Simulation summary

| crystal | space group | case | functional | electronic DOS in a window of about ±0.2 eV centered on the Fermi energy [states/eV per atom] | Fermi velocity averaged over the Fermi surface [10⁵ m/s] |
|---|---|---|---|---|---|
| tetragonal Zn<sub>2</sub>CuRu | P4/mmm, no. 123 | - | DFT (PBEsol) | 0.394 | 4.546 |
| Hf2CrRh | P4/mmm | on the lattice of Ti2CrRh | DFT (r2SCAN) | 0.692 | 3.662 |